DFT results

HSEsol run on monoclinic Cs30CdGe32 (space group P2, No. 3) finished: energy of formation = -0.22 eV per atom
vdW-DF-cx run on trigonal SrCaN (space group P3m1, No. 156) finished: energy of formation = -0.77 eV per atom